Calculated properties

Q: What does SevenNet-0 (machine-learned potential) give for CdGe₂SnO₅ (space group No. 156) (remark: doubtful: it includes the strain energy of another functional's geometry)?
A: The formation energy is -0.99 eV per atom.

Task: estimate the LDA result for Pd₈Pb₃Si (space group No. 187) (P = 8 GPa).
Answer: electronic density of states near the Fermi level (within about 0.4 eV) 0.446 states/eV per atom

Q: What does optB88-vdW give for Ge2S2TeSe (space group P3m1)?
A: The electronic density of states near the Fermi level (within about 0.4 eV) is 0.430 states/eV per atom.

Q: What does PET-OMat-S (machine-learned potential) give for IrCuAl₆ (space group No. 187) (remark: without LO-TO splitting)?
A: The ω_max(Γ) is 378 cm-1.

Q: What does PET-OMAD-S (machine-learned potential) give for ZrWGeSi₃ (space group No. 38) (remark: without LO-TO splitting)?
A: The ω_max(Γ) is 342 cm-1.

Task: estimate the GGA-PBE result for stannic selenide (SnSe₂) (space group No. 227) (at the lattice parameters of SnS₂) (remark: doubtful).
Answer: electronic density of states near the Fermi level (within about 0.4 eV) 0.199 states/eV per atom

Q: What does LDA give for SbVAs₂F₂ (space group No. 187) ((0001) biaxial strain, ε_∥ = -4.5%, ε_⊥ = 0)?
A: The electronic density of states near the Fermi level (within about 0.2 eV) is 0.426 states/eV per atom.

Q: What does MACE-MPA-0 (machine-learned potential) give for W₃Zr₂N₅ (space group No. 166)?
A: The Hill shear modulus is 50.21 GPa, the modulus of elasticity (Hill average) is 140.2 GPa, the C11 is 350.8 GPa, the C12 is 270.2 GPa, the C13 is 159.1 GPa and the C33 is 249.0 GPa.

Task: estimate the GGA-PBEsol result for In₂Al₂PSb₃ (space group No. 156).
Answer: theoretical band gap 0.00 eV

Q: What does WC give for a sheet of SnSSe (on the lattice of MoSSe)?
A: The electronic density of states near the Fermi level (within about 0.2 eV) is 0.627 states/eV per atom.

Task: estimate the GGA-PBE result for MnHg (space group No. 221) (at the lattice parameters of MnPd).
Answer: average nearest-neighbor distance ⟨d_NN⟩ 2.704 Å and average nearest-neighbor distance at the 8-coordinate Hg site 2.704 Å

Q: What does PBE+D3(BJ) give for PdNb₂S₃Se₃ (space group No. 8) (+1.6% strain along [010], no Poisson relaxation)?
A: The electronic density of states near the Fermi level (within about 0.2 eV) is 0.168 states/eV per atom, the E_strain is 2.295 meV per atom and the longitudinal stress in uniaxial tension (+) or compression (−) is 2.595 GPa.

Q: What does non-SCC DFTB (tight binding) give for orthorhombic tridymite (silicon(IV) oxide) (space group No. 20) (+3% uniaxial deformation along [010])?
A: The E_strain is 3.290 meV per atom and the longitudinal stress in uniaxial tension (+) or compression (−) is 2.750 GPa.

Task: estimate the GGA-PBEsol result for a sheet of InSbSe₂Te.
Answer: lowest Γ-point phonon frequency excluding acoustic modes (imaginary reported as negative) 23.37 cm-1

Task: estimate the rigid-ion Morse (force field) result for Mg3Zn2O5 (space group R-3m) (-1.5% biaxial strain in the (0001) plane).
Answer: volume 9.1 Å³ per atom

Task: estimate the PBE+D3(BJ) result for Au₂Ga₂SSe₃ (space group No. 156).
Answer: mass density 7.153 g cm⁻³, average nearest-neighbor distance ⟨d_NN⟩ 2.546 Å, a 4.424 Å and unit cell dimension c 10.99 Å

Q: What does r2SCAN+D3(BJ) give for In₂Al₂N₃Sb (space group No. 156)?
A: The a is 3.211 Å, the unit cell dimension c is 14.66 Å, the mass density is 5.673 g cm⁻³, the average nearest-neighbor distance ⟨d_NN⟩ is 2.073 Å, the shortest bond length from In to its first coordination sphere is 2.063 Å and the longest In–X distance (X = first-shell neighbor) is 2.240 Å.

Task: estimate the GGA-PBEsol result for Cs₂CaV₄O₁₂ (space group No. 123).
Answer: volume 17.4 Å³ per atom

Task: estimate the GGA-PBEsol result for a sheet of VSnSe₄ (remark: doubtful).
Answer: spin polarization near E_F 17.10 %

Q: What does rigid-ion Morse (force field) give for titanium(IV) oxide (TiO₂) (space group No. 154) (at the lattice parameters of GeO₂)?
A: The lowest Γ-point phonon frequency excluding acoustic modes (imaginary reported as negative) is 131.2 cm-1.

Task: estimate the GGA-PBEsol result for HfVN₂ (space group No. 123) (ferromagnetic (001) planes stacked antiferromagnetically).
Answer: electronic density of states near the Fermi level (within about 0.4 eV) 0.686 states/eV per atom, maximum atom-resolved spin moment 0.920 Bohr magnetons and energy difference E − E_FM (reference initialized as FM) -8.31 meV per V atom

Task: estimate the r²SCAN result for Sc2TaVO8 (space group I-4) (-1% biaxial strain in the (001) plane).
Answer: average electron effective mass 3.37 m_0

Task: estimate the SevenNet-l3i5 (machine-learned potential) result for SnGeO₄ (space group No. 113).
Answer: C44 100.3 GPa, VRH Poisson's ratio 0.269, polycrystalline P-wave velocity 7.087 km s⁻¹, transverse sound velocity v_t of the polycrystalline aggregate 3.984 km s⁻¹ and Debye temperature from elastic constants 590.7 K

Task: estimate the SevenNet-0 (machine-learned potential) result for AuLaO₂ (space group No. 194).
Answer: formation energy -2.23 eV per atom